rMS-RPBEl gives tetragonal PdSr$_{2}$ [#139] (remark: doubtful) a density of states within about 0.2 eV of the Fermi energy of 0.621 states/eV per atom and a Fermi-surface average of v$_{F}$ of 4.365 10⁵ m/s.
DFT (LDA) gives tetragonal Al$_{2}$GeS [#122] an elastic modulus C$_{13}$ of 50.86 GPa, an elastic modulus C$_{33}$ of 105.6 GPa, an elastic modulus C$_{44}$ of 46.51 GPa, a Poisson's ratio ν$_{H}$ in the Hill approximation of 0.277, a longitudinal sound velocity v$_{l}$ (polycrystalline) of 6.117 km/s and a transverse acoustic velocity v$_{T}$ in polycrystalline form of 3.398 km/s.